Calculated properties

When the TlAg(SeO₄)₂ (101̄) surface (C2/m) is calculated with r2SCAN meta-GGA, the surface energy is 0.31 J/m2.

We ran r2SCAN meta-GGA on the La₅Zr₃N₈ (011̄2) surface (R3̄m) and found that its surface energy is 0.81 J/m2.

We ran r2SCAN meta-GGA on the Hf₄N (111) surface (Pm3̄m) and found that its surface energy is 2.04 J/m2.

We ran r2SCAN+U+rVV10 on the Nd₄Cu₂O₇ (310) surface (C2/m) and found that its surface energy is 1.13 J/m2.

We ran r2SCAN+rVV10 on the BaCa₂P₂ (202̄1) surface (P3̄m1) and found that its surface energy is 0.76 J/m2.

We ran r2SCAN meta-GGA on the ThFe₂Ge₂ (103) surface (I4/mmm) and found that its surface energy is 1.15 J/m2.

When the Er₃Tl (010) surface (Pnma) is calculated with r2SCAN meta-GGA, the surface energy is 1.13 J/m2.

When the NaPaO₃ (100) surface (Pm3̄m) is calculated with r2SCAN meta-GGA (remark: may be polar), the surface energy is 1.44 J/m2.